Calculated properties

AlMgSi (Pnma, no. 62), (001) slab | r²SCAN | electron work function: 3.77 eV